Calculated properties

MoOCl$_{4}$ adsorbed on amorphous SiO$_{2}$ (F: 4.1 nm⁻²), molecular adsorbate, areal density 0.69 nm⁻² by ωB97M-V//r2SCAN+rVV10 (remark: not checked against measurements; one small patch, and a learned potential made the glass; the surface is metastable, as it has a lower form; at best metastable, as a reacted form is lower in r2SCAN+rVV10) → adsorption energy (negative if bound) -0.78 eV
HF adsorbed on bare Si0.5Ge0.5(100), with buckled dimers (p(2×2)), coverage 0.82 per nm², intact by ωB97M-V//r2SCAN+rVV10 (remark: the same calculation in r2SCAN+rVV10 missed its lab check; one random arrangement of the alloy) → adsorption energy (negative if bound) -0.39 eV
SiMe3(NMe2) adsorbed on fluorinated monoclinic HfO2(-111), with 18.3 F per nm², molecular adsorbate, areal density 0.76 nm⁻² by RPA@PBEsol//r2SCAN+rVV10 (remark: not checked against measurements; the surface is metastable, as it has a lower form; a bond of the surface opens) → adsorption energy (negative if bound) -1.18 eV
HCl adsorbed on GaN(10$\bar{1}$0) carrying a single NH$_{2}$ on every top-layer Ga and a single H on every top-layer N, molecular adsorbate, areal density 1.01 nm⁻² by HSE06-D3//r2SCAN+rVV10 (remark: not checked against measurements; at best metastable, as a reacted form is lower in r2SCAN+rVV10) → adsorption energy (negative if bound) -0.21 eV
Si3H8 adsorbed on Ni/Si-terminated NiSi(111) precovered with 2.6 Si per nm², 1.16 nm² cell by optB88-vdW//rev-vdW-DF2 (remark: the same calculation in rev-vdW-DF2 missed its lab check on clean surfaces) → adsorption energy (negative if bound) -0.64 eV
fluorine adatom on fluorine-precovered molybdenum (110) (7.1 × 10¹⁴ preadsorbed atoms/cm²), simulation cell of 1.12 nm² in the surface plane by r2SCAN+rVV10//rev-vdW-DF2 (remark: the same calculation in rev-vdW-DF2 missed its lab check on clean surfaces; the layer rearranges into a higher form than its reference, and a lower one may exist) → adsorption energy (negative if bound) -4.94 eV, change in adsorption energy from the clean surface (positive if weaker) 0.20 eV
AlMe2(OiPr) adsorbed on bare Ru(0001), molecular adsorbate, areal density 0.99 nm⁻² by rev-vdW-DF2 (remark: the same calculation in r2SCAN+rVV10 missed its lab check; counts from the monomer, though the vapour can be largely dimers; at best metastable, as a reacted form is lower in r2SCAN+rVV10) → adsorption energy (negative if bound) -2.10 eV
ZnEt2 adsorbed on hydroxylated bixbyite In2O3(111), with 3.4 bridging OH per nm², molecular adsorbate, areal density 0.56 nm⁻² by rev-vdW-DF2//r2SCAN+rVV10 (remark: not checked against measurements; at best metastable, as a reacted form is lower in r2SCAN+rVV10; a bond of the surface opens) → adsorption energy (negative if bound) -0.64 eV
dimethylaluminum chloride on clean InP(110), molecular adsorbate, areal density 0.68 nm⁻² by ωB97M-V//r2SCAN+rVV10 (remark: the same calculation in r2SCAN+rVV10 missed its lab check; counts from the monomer, though the vapour can be largely dimers) → adsorption energy (negative if bound) -1.87 eV
SiH2 adsorbed on hydroxylated α-Al2O3(0001), with 15.3 bridging OH per nm², coverage 0.73 per nm², intact by r2SCAN+rVV10 (remark: not checked against measurements) → adsorption energy (negative if bound) -1.99 eV
AlEt3 adsorbed on fluorinated wurtzite ZnO(10-10), with 11.9 F per nm², molecular adsorbate, areal density 0.75 nm⁻² by r2SCAN+rVV10 (remark: not checked against measurements; counts from the monomer, though the vapour can be largely dimers; the surface is metastable, as it has a lower form; a bond of the surface opens) → adsorption energy (negative if bound) -1.91 eV
SiH3CH3 adsorbed on Si-terminated IrSi(011) (axes b < a < c) precovered with 3.2 (Cp) per nm², simulation cell of 1.57 nm² in the surface plane by RPBE//rev-vdW-DF2 (remark: the same calculation in rev-vdW-DF2 missed its lab check on clean surfaces) → adsorption energy (negative if bound) 0.18 eV
SiCl4 adsorbed on fluorinated rutile TiO2(110), with 5.2 terminal F and 5.2 bridging F per nm², coverage 0.87 per nm², intact by HSE06-D3//r2SCAN+rVV10 (remark: not checked against measurements; depends on the slab's thickness; the surface is metastable, as it has a lower form) → adsorption energy (negative if bound) -0.53 eV
HfCl$_{4}$ adsorbed on Si(111)-(1×1)-F with monolayer F termination of the top Si atoms, molecular adsorbate, areal density 0.87 nm⁻² by rev-vdW-DF2//r2SCAN+rVV10 (remark: not checked against measurements; an idealized termination; at best metastable, as a reacted form is lower in r2SCAN+rVV10) → adsorption energy (negative if bound) -0.29 eV
Al(CH$_{2}$CHCH$_{2}$)(N(CH$_{3}$)$_{2}$)2 adsorbed at the RhAl(110) facet with mixed aluminum and rhodium termination by optB88-vdW//rev-vdW-DF2 (remark: the same calculation in rev-vdW-DF2 missed its lab check) → adsorption energy (negative if bound) -3.28 eV, formation energy (against Al(s), CH4(g), NH3(g) and H2(g)) 3.05 eV
H2 adsorbed on Si-terminated Mo5Si3(110) by optB88-vdW//rev-vdW-DF2 (remark: the same calculation in rev-vdW-DF2 missed its lab check) → adsorption energy (negative if bound) -0.07 eV
MeCHO adsorbed on TiN(111), with a full layer of O in the places of the next N, molecular adsorbate, areal density 1.08 nm⁻² by r2SCAN+rVV10 (remark: not checked against measurements; an idealized termination; a bond of the surface opens) → adsorption energy (negative if bound) -0.64 eV
iPrOH adsorbed on bare monoclinic ZrO2(-111), molecular adsorbate, areal density 0.75 nm⁻² by rev-vdW-DF2//r2SCAN+rVV10 → adsorption energy (negative if bound) -1.39 eV
RhCp(CO)2 adsorbed on Rh(111) precovered with 1.9 (Cp) per nm², 1.57 nm² cell by rev-vdW-DF2 (remark: this method missed its lab check on clean surfaces) → adsorption energy (negative if bound) -3.16 eV
Zr(NMe2)4 adsorbed on hydroxylated bixbyite Y2O3(111), with 3.1 bridging OH per nm², molecular adsorbate, areal density 0.52 nm⁻² by r2SCAN+rVV10 (remark: not checked against measurements) → adsorption energy (negative if bound) -2.59 eV
atomic Cl adsorbed on Al/Ni-terminated NiAl(110) precovered with 6.4 CH per nm², 0.94 nm² cell by r2SCAN+rVV10//rev-vdW-DF2 (remark: the same calculation in rev-vdW-DF2 missed its lab check on clean surfaces; the surface itself rearranges; the layer has a lower arrangement that the search missed) → adsorption energy (negative if bound) -3.27 eV, change in adsorption energy from the clean surface (positive if weaker) 0.19 eV
F* on clean Cu(110), areal density of adsorbates: 0.93 nm⁻² by RPBE (remark: the same calculation in r2SCAN+rVV10 missed its lab check) → adsorption energy (negative if bound) -3.99 eV, adsorption energy (against half a free F2 molecule) -3.01 eV
AlHMe2 adsorbed on a free monolayer of MoS2, molecular adsorbate, areal density 0.72 nm⁻² by ωB97M-V//r2SCAN+rVV10 (remark: not checked against measurements; counts from the monomer, though the vapour can be largely dimers) → adsorption energy (negative if bound) -0.60 eV
adsorbed C$_{2}$H$_{4}$ on Sc–Si-terminated ScSi(010) (lattice constants ordered c < a < b) by optB88-vdW//rev-vdW-DF2 (remark: the same calculation in rev-vdW-DF2 missed its lab check) → adsorption energy (negative if bound) -0.96 eV, formation energy (against CH4(g) and H2(g)) 1.35 eV
MeSH adsorbed on bare Ir(111), molecular adsorbate, areal density 0.98 nm⁻² by RPBE (remark: the same calculation in r2SCAN+rVV10 missed its lab check) → adsorption energy (negative if bound) -0.68 eV
C$_{2}$H$_{4}$ adsorbate on the Al$_{3}$Sc(111) slab with mixed Al–Sc termination and a pre-existing N adlayer of 13.8 atoms/nm², simulation cell of 1.16 nm² in the surface plane by RPBE//rev-vdW-DF2 (remark: the same calculation in rev-vdW-DF2 missed its lab check on clean surfaces; the surface itself rearranges; the layer rearranges into a lower form than its reference; the layer is metastable) → adsorption energy (negative if bound) -0.65 eV, change in adsorption energy from the clean surface (positive if weaker) -0.39 eV
C2H6 adsorbed on Si-terminated CoSi2(111) by optB88-vdW//rev-vdW-DF2 (remark: the same calculation in rev-vdW-DF2 missed its lab check) → adsorption energy (negative if bound) -0.26 eV, formation energy (against CH4(g) and H2(g)) 0.46 eV
Hdmap adsorbed on Ni-terminated δ-Ni2Si(100) (axes b < a < c), Hdmap: 1-dimethylamino-2-propanol by optB88-vdW//rev-vdW-DF2 (remark: the same calculation in rev-vdW-DF2 missed its lab check) → adsorption energy (negative if bound) -1.87 eV, formation energy (against CH4(g), H2O(g), NH3(g) and H2(g)) 2.62 eV